With r2SCAN+rVV10, we obtain for CdMgSe4 (R-3, No. 148) a volume of 23 Å³/atom.

Calculations on CHf4N3 (P4/mmm, No. 123) with DFT (PBEsol) yield a shear modulus of 182 GPa and a Young's modulus of 447 GPa.

With DFT (r2SCAN), we obtain for Ac4Sn3 (I-43d, No. 220) (spin-restricted) a density of 7.83 g/cm³, a cohesive energy of 4.28 eV/atom and a states at Fermi level of 0.024 per eV per atom.

With the Bethe-Salpeter equation for an X-ray absorption spectrum (on r2SCAN's bands), we obtain for nitrosyl hexafluorophosphate (Cm, No. 8) a cross-section at the first peak of the N K edge by the Bethe-Salpeter equation of 17.18 Mb.